When a Br atom (bonded to 3 Cu of the surface) of reacted SiH2Br2 (split into BrH2Si (on Cu) and Br (on Cu)) on clean Cu(111) surface (adsorption density 1.14 nm⁻²) is calculated with r2SCAN+rVV10 (remark: other products may be lower), the smallest r(Br–Cu) to a substrate atom is 2.48 Å, the d_max(Br–Cu_surf) is 2.53 Å and the height z (z = 0 at the top heavy atom of the adsorbate-free surface) is 2.0 Å.